Computed values

We ran transition-state theory on rev-vdW-DF2//r2SCAN+rVV10 (no better than guessing on published processes) on the initial uptake of MoCl5 after the inhibitor pyrrole (100 Pa; a full layer wherever it stays) on pristine W(110) compared with an amorphous Si3N4 surface carrying 4.3 NH2 and 4.3 NH groups per nm² (precursor at 10 Pa) (remark: this method missed its lab check on sticking probabilities; first steps on ideal surfaces, not a film's selectivity; one patch of a glass that a learned potential made; the limits are for a further step that takes 1 s or no time; the slab has a lower form; this approach missed its lab check on selectivity; uptake on Si3N4 is rough; uptake on W(110) is rough) and found that its lower limit of log10 of the uptake rate on W(110) over that on Si3N4 (400 °C) is -1.8, its lower limit of log10 of the uptake rate on W(110) over that on Si3N4 (550 °C) is -2.5, its upper limit of log10 of the uptake rate on W(110) over that on Si3N4 (400 °C) is 0.5 and its upper limit of log10 of the uptake rate on W(110) over that on Si3N4 (550 °C) is -1.5.